DFT results

crystal & space group & case & functional & remark & result & measured \\
\hline
3R-MoSSe & - & - & LDA & - & volume 18.0 Å³/atom & - \\
Cu$_2$FN & P$\bar{4}$m2, #115 & - & LDA & - & density 6.049 g/cm³; mean distance to the nearest neighbour 1.907 Å; lattice constant a 2.833 Å; lattice constant c 5.475 Å; mean distance from the F site to its 4 nearest neighbours 2.111 Å & - \\
MgPb & R$\bar{3}$m, #166 & - & PBEsol & - & volume 25.6 Å³/atom & - \\
GeO$_4$Si & Cmmm, #65 & biaxial ε$_∥$ = -1.5%, (001) plane & PBE & - & calculated smallest direct gap 3.313 eV & - \\
h-BN & P63/mmc & - & GW (G0W0 from LDA) & - & calculated band gap 4.95 eV & band gap 6.4 eV (hexagonal, approximate) \\
3C-SiC & F-43m & +0.75% biaxial strain in the (110) plane & PBE & - & density 3.130 g/cm³; mean distance to the nearest neighbour 1.901 Å; shortest distance from C to its first shell of neighbours 1.901 Å; longest distance from C to its first shell of neighbours 1.908 Å; strain normal to the (110) plane -0.201 % & unstrained SiC (cubic, F-43m): density 3.2 g/cm³ (298 K) \\
LaZrNO2 & Pmma & - & PBEsol & - & volume 14.2 Å³/atom & - \\
anatase titanium(IV) oxide & - & biaxial ε$_∥$ = -1.5%, (100) plane & PBEsol & - & electron effective mass 0.55 m_e & unstrained TiO2 (anatase, I41/amd): electron mass 1 m_e (single crystal) \\
tausonite (strontium titanium oxide) & - & [110] axis strained uniaxially by -1% & PBEsol & - & density 5.198 g/cm³; mean distance to the nearest neighbour 2.098 Å; shortest distance from O to its first shell of neighbours 1.938 Å; longest distance from O to its first shell of neighbours 1.950 Å; mean transverse strain 0.249 % & unstrained SrTiO3 (cubic, Pm-3m): density 5.11 g/cm³ \\
SrNb2O6 & P4/mmm & +2.25% biaxial strain in the (001) plane & r2SCAN & doubtful & electron effective mass 0.44 m_e & - \\
CuInTb & P$\bar{6}$2m, #189 & (0001) biaxial strain, ε$_∥$ = -2.25%, ε$_⊥$ = 0 & PBEsol & - & density of states within about 0.2 eV of the Fermi level 2.809 states/eV per atom; spin polarisation near the Fermi level -81.69 %; largest spin moment on one atom 5.915 μB; energy relative to the unstrained cell 11.76 meV/atom; mean in-plane stress, positive in tension -4.291 GPa & - \\
NiSi$_2$Ti & Pmn2$_1$, #31 & biaxial ε$_∥$ = +0.8%, (001) plane & PBEsol & - & longest distance from Ni to its first shell of neighbours 2.525 Å; strain normal to the (001) plane -0.522 % & - \\
L12 Ni3Mn & Pm-3m & -0.5% biaxial strain in the (111) plane & MACE-MPA-0 (machine-learned potential) & - & energy relative to the unstrained cell 0.730 meV/atom; mean in-plane stress, positive in tension -2.065 GPa & - \\
GeNi$_2$Pt$_2$Si$_3$ & Pm, #6 & [010] axis strained uniaxially by +0.8% & PBE & - & longest distance from Si to its first shell of neighbours 2.855 Å; mean transverse strain -0.310 % & - \\
PtS$_4$Sn & C2/m, #12 & biaxial ε$_∥$ = +1%, (100) plane & PBE+D3(BJ) & - & electron effective mass 0.40 m_e & - \\
As$_2$B$_5$P$_3$ & R3m, #160 & [0001] axis strained uniaxially by +1.5% & PBEsol & - & volume 12.5 Å³/atom & - \\
In3GaAl2N6 & Cm & -2.4% biaxial strain in the (001) plane & HSE06@PBE & - & calculated smallest direct gap 1.985 eV & - \\
AlLi$_2$Ru & F$\bar{4}$3m, #216 & - & PBEsol & - & lowest optical phonon at the zone centre (negative if imaginary) 255.8 cm⁻¹ & - \\
S$_3$Se$_3$SnW$_2$ & - & atomically thin sheet & rVV10 & doubtful: it includes the strain energy of another functional's geometry & formation energy -0.16 eV/atom & - \\
Al$_7$Pt$_3$ & Im$\bar{3}$m, #229 & - & PBEsol & doubtful & density of states within about 0.4 eV of the Fermi level 0.253 states/eV per atom & - \\
Si$_4$Ti$_2$VZr & Pmmm, #47 & - & LDA & - & lowest optical phonon at the zone centre (negative if imaginary) 64.26 cm⁻¹ & - \\
Co$_3$Fe$_3$Ni$_4$ & P4mm, #99 & - & PBE & - & volume 11.1 Å³/atom & - \\
C$_5$Si$_4$Sn & P3m1, #156 & [1$\bar{1}$00] axis strained uniaxially by -2% & PET-MAD-S 1.6 (machine-learned potential) & - & volume 11.3 Å³/atom & - \\
CaFe$_3$O$_{12}$Ru$_4$ & Im$\bar{3}$, #204 & - & PBE+U & - & magnetic moment 0.20 μB/atom & - \\